DFT results

With PBE0-D3(BJ)//ωB97X-D3(BJ), we obtain for the gas-phase ion-pair formation e⁻ + WOCl4(NHMe2) → WCl4(NHMe2)⁺ + O⁻ + e⁻ (remark: not checked against measurements) a thermodynamic threshold energy at 0 K of 11.60 eV.

Calculations on the gas-phase ion-pair formation e⁻ + HfF4(PMe3) → HfF4⁻ + PMe3⁺ + e⁻ with ωB97M-V//ωB97X-D3(BJ) (remark: not checked against measurements) yield a thermodynamic threshold energy at 0 K of 8.31 eV.

Calculations on the gas-phase dissociative electron attachment e⁻ + GaFCl2 → GaFCl + Cl⁻ with CCSD(T)//ωB97X-D3(BJ) (remark: not checked against measurements) yield a thermodynamic threshold energy at 0 K of 0.65 eV.

With B2GP-PLYP-D3(BJ)//ωB97X-D3(BJ), we obtain for the gas-phase dissociative electron attachment e⁻ + CrO2Br → CrO2⁻ + Br (remark: not checked against measurements; spin-contaminated) a thermodynamic threshold energy at 0 K of 1.32 eV.

Calculations on the gas-phase ion-pair formation e⁻ + Sn(SiCl3)Cl3 → SnCl3⁻ + SiCl3⁺ + e⁻ with r2SCAN-D4//ωB97X-D3(BJ) (remark: not checked against measurements) yield a thermodynamic threshold energy at 0 K of 6.35 eV.

With r2SCAN-D4//ωB97X-D3(BJ), we obtain for the gas-phase dissociative electron attachment e⁻ + tBuCHO → (CH3)2CCHO⁻ + CH3 (parent molecule: 2,2-dimethylpropanal) (remark: not checked against measurements) a thermodynamic threshold energy at 0 K of 1.43 eV.

Calculations on the gas-phase dissociative electron attachment e⁻ + OEt → C2H5 + O⁻ (parent molecule: ethoxyl radical) with CCSD(T)//ωB97X-D3(BJ) (remark: not checked against measurements; a structure keeps a stray imaginary mode) yield a thermodynamic threshold energy at 0 K of 2.49 eV.

With CCSD(T)//ωB97X-D3(BJ), we obtain for the gas-phase dissociative ionization e⁻ + BMe2(NSi2H6) → BMe2⁺ + NSi2H6 + 2 e⁻ (remark: not checked against measurements) a thermodynamic threshold energy at 0 K of 11.90 eV.

With B2GP-PLYP-D3(BJ)//ωB97X-D3(BJ), we obtain for the gas-phase ion-pair formation e⁻ + FeF2(CO)4 → FeF(CO)4⁺ + F⁻ + e⁻ (remark: not checked against measurements; a ground state's spin is unsure) a thermodynamic threshold energy at 0 K of 7.68 eV.

Calculations on the gas-phase ion-pair formation e⁻ + CoCl2(OMe2) → CoCl(OMe2)⁺ + Cl⁻ + e⁻ with PBE0-D3(BJ)//ωB97X-D3(BJ) (remark: not checked against measurements) yield a thermodynamic threshold energy at 0 K of 7.38 eV.

Calculations on dissociative electron ionisation of an isolated SiFI₂ molecule into SiI₂⁺, atomic fluorine and 2 outgoing electrons with r2SCAN-D4//ωB97X-D3(BJ) (remark: not checked against measurements) yield a thermodynamic threshold energy at 0 K of 13.37 eV.

With B2GP-PLYP-D3(BJ)//ωB97X-D3(BJ), we obtain for the gas-phase dissociative ionization e⁻ + MoCpMe2 → MoCpMe⁺ + CH3 + 2 e⁻ (remark: not checked against measurements; a ground state's spin is unsure) a thermodynamic threshold energy at 0 K of 8.42 eV.

Calculations on dissociative electron attachment to gas-phase WO₂H₂ yielding W(O)H₂⁻ + O with CCSD(T)//ωB97X-D3(BJ) (remark: not checked against measurements; some of this molecule's thresholds have a large triples correction; a ground state's spin is unsure) yield a thermodynamic threshold energy at 0 K of 6.13 eV.

Calculations on the gas-phase ion-pair formation e⁻ + ZnEt(OSiH3) → ZnEt⁺ + SiH3O⁻ + e⁻ with PBE0-D3(BJ)//ωB97X-D3(BJ) (remark: not checked against measurements) yield a thermodynamic threshold energy at 0 K of 8.35 eV.

With r2SCAN-D4//ωB97X-D3(BJ), we obtain for the gas-phase dissociative ionization e⁻ + Ni(NH2)2 → Ni(NH2) + NH2⁺ + 2 e⁻ (remark: not checked against measurements) a thermodynamic threshold energy at 0 K of 14.50 eV.

With PBE0-D3(BJ)//ωB97X-D3(BJ), we obtain for dissociative electron attachment to gas-phase ZnCl(NH₂) yielding Zn(NH₂)⁻ + Cl (remark: not checked against measurements) a thermodynamic threshold energy at 0 K of 3.40 eV.